{"formula": "CuAu2Zn", "sg": "I-4m2", "xc": "r2SCAN meta-GGA", "interband part of Im ε(ω) at a photon energy of 3 eV": 8.8, "interband part of Im ε(ω) at a photon energy of 5 eV": 4.9}
{"formula": "Pd3Zn", "sg": "Pmmn, #59", "xc": "r2SCAN meta-GGA", "ΔE_f [eV atom⁻¹]": -0.33}
{"formula": "LaSc2S3", "sg": "P-3m1", "xc": "r2SCAN meta-GGA", "unscreened plasma frequency [eV]": 5.08, "rms band velocity at the Fermi level [×10⁵ m/s]": 6.03, "product of resistivity and mean free path [×10⁻¹⁶ Ω m²]": 13.0, "lowest free-carrier plasma energy [eV]": 4.84, "maximum plasma frequency [eV]": 5.51, "product of bulk resistivity and mean free path (ρ_0λ) along the optimal axis [×10⁻¹⁶ Ω m²]": 11.7}
{"formula": "LiUO2(AsO4)·4H2O", "sg": "P4/n, #85", "xc": "HSE06 hybrid DFT", "computed direct gap E_g^dir [eV]": 5.02, "computed band gap with SOC [eV]": 4.62, "computed minimum direct band gap with spin-orbit coupling [eV]": 4.64}
{"formula": "SrLa2SnN4", "sg": "Cmcm", "xc": "r2SCAN meta-GGA", "5p-projected electron count per Sn site in the occupied bands": 1.2, "centroid of the occupied Sn 5p PDOS (E_VBM = 0) [eV]": -3.38, "2p-projected electron count per N site in the occupied bands": 4.2, "centroid of the occupied N 2p PDOS (E_VBM = 0) [eV]": -1.79}
{"formula": "K3Y3HfSe8", "sg": "R-3m", "xc": "r²SCAN+rVV10", "E_above_hull [meV/atom]": 12, "cohesion energy [eV atom⁻¹]": 4.88, "mass per unit volume [g cm⁻³]": 4.47, "formation energy per atom including spin-orbit coupling [eV atom⁻¹]": -1.943}
{"formula": "Li6LaPd2", "sg": "P4/mmm, #123", "xc": "r2SCAN meta-GGA", "La 5d projected DOS at the Fermi level (states/eV per La atom)": 0.89, "La 4f projected DOS at the Fermi level (states/eV per La atom)": 0.060, "Pd 4d projected DOS at the Fermi level (states/eV per Pd atom)": 0.12}
{"formula": "SrRh2Sb", "sg": "R-3m, #166", "xc": "r2SCAN meta-GGA", "Sb-site V_zz [×10²¹ V/m²]": 12.4, "η of the EFG at Sb": 0.00, "Sb NQCC (absolute value) [MHz]": 163, "highest-frequency Sb NQR line [MHz]": 48.9}